| Crystal | Space group | Theory | Result |
|---|---|---|---|
| Cu$_2$(HCO$_3$)(NO$_3$)$_3$(100) slab | P2$_1$ | r2SCAN+U+rVV10 | surface energy 0.19 J/m2 |
| Fe$_8$CuBa$_7$As$_{16}$O$_{44}$ | Amm2 | r2SCAN+U | shear modulus 34 GPa; Young's modulus 86 GPa |